We ran RPBE on Ag diffusion along the coincidence interface of Cu(111) with N-terminated wurtzite AlN(000-1) (coincidence-site match of 13:9 surface cells, θ = 13.9°, AlN strain -2.2%, -2.2%) (remark: the same calculation in r2SCAN missed its lab check; an idealized interface; the cell's two interfaces act on each other across the thin layer) and found that its activation energy for migration of the Ag–vacancy pair on Cu sites along [1̄01] is 1.30 eV, its activation energy for migration of the Ag–vacancy pair on Cu sites along [12̄1] is 1.30 eV, its E_m(Ag_i) along [1̄01], interstitial or interstitialcy is 0.68 eV and its E_m(Ag_i) along [12̄1], interstitial or interstitialcy is 0.68 eV.